DFT results

Compound  Space group  System  Functional  Remark  Result
CaO (quicklime)  -  Cl substituting for O, at the defect's most favorable μ limit  r2SCAN with HSE06 band edges  further charges may be stable  defect formation energy ΔHD,q (q = +1, EF = EV) -2.44 eV; defect formation energy ΔHD,q (q = 0, EF = EV) 2.83 eV
Zr3Te4(20-1) slab  C2/m  outermost layer Te, subsurface Te and Zr  r2SCAN+rVV10  -  mean in-plane tensile surface stress 0.5 N/m
delta′-strontium metasilicate  -  Al substituting for Si, crystallographic site 4e, x/a = 0.16, y/b = 0.09, z/c = 0.41  r2SCAN with HSE06 band edges  -  number of unpaired electrons (q = +1) 0.00; number of unpaired electrons (q = 0) 1; number of unpaired electrons (q = -1) 0.00
fibrous red phosphorus  -  substitutional Ge dopant, Wyckoff 2i, at 0.29 0.37 0.33 in direct coordinates  HSE06 hybrid DFT  -  (0/+) donor level above the valence band 0.44 eV; (0/+) donor level below the conduction band 1.90 eV; (-/0) acceptor level above the valence band 1.11 eV; (-/0) acceptor level below the conduction band 1.24 eV